Computed values

Crystal  Theory  Result
Cu–0.23% Zr with a grain size of 60 nm and Σ5(310) grain boundaries  PBE segregation energy in McLean's isotherm  intragranular solute concentration 0.039 at%
Al–0.15% Ca with a grain size of 120 nm and Σ5(310) grain boundaries  PBE segregation energy in McLean's isotherm  intragranular solute concentration 0.044 at%
Al–0.09% Y with a grain size of 120 nm and Σ5(310) grain boundaries  PBE segregation energy in McLean's isotherm  intragranular solute concentration 0.000 at%
Al with 0.24% Mg, 60 nm grains and Σ5(310) boundaries  PBE segregation energy in McLean's isotherm  intragranular solute concentration 0.073 at%
copper alloyed with 0.12% zirconium (Σ5(100) twist GBs, grain size d = 200 nm)  Ours   (PBE) with saddles  intragranular solute concentration 0.084 at%; seg. energy -0.913 eV; common logarithm of the failure time t<sub>f</sub> in hours 4.22
Cu–0.072% Mg with a grain size of 200 nm and Σ5(310) grain boundaries  PBE segregation energy in McLean's isotherm  intragranular solute concentration 0.015 at%
copper alloyed with 0.072% boron (Σ5(100) twist GBs, grain size d = 200 nm)  PBE segregation energy in McLean's isotherm  intragranular solute concentration 0.036 at%